Simulation summary

Calculations on Zn₆S₂Se₃Te (Pm) with DFT-PBEsol yield a mean atomic volume of 22.2 Å3/atom.
Calculations on LaPt₅ (P6/mmm) with SevenNet-l3i5 (machine-learned potential) yield a ΔE_f of -0.78 eV per atom.